crystal & symmetry & system & functional & remark & result \\
\hline
SiC (silicon carbide) & #186 & Ta replacing Si at an edge-type threading dislocation with an a-type Burgers vector, 4H polytype, Burgers vector 1/3⟨11-20⟩, line along [0001], glide plane (1-100), lowest core structure found, one defect per 10.1 Å of line & dielectric-dependent r2SCAN hybrid on r2SCAN geometries & the same calculation in r2SCAN missed its lab check in Si; may not be converged with the cell's size; a better reconstructed core would probably bind less & defect–dislocation interaction energy at EF = Eg/2 above the VBM, attraction counted as positive, charge 0 at the core and +1 in bulk 3.58 eV \\
Si (silicon) & #227 & S_Si at the 30° Shockley partial, Burgers vector 1/6⟨112⟩, line along ⟨110⟩, glide plane (111), core structure: glide set, with its core atoms paired along the line, one defect per 15.4 Å of line & HSE06 on r2SCAN geometries & the same calculation in r2SCAN missed its lab check & defect–dislocation interaction energy at EF = Eg/2 above the VBM, attraction counted as positive, charge 0 at the core and +1 in bulk 1.07 eV; binding energy to the dislocation in charge state 0 (positive = attractive) 1.42 eV \\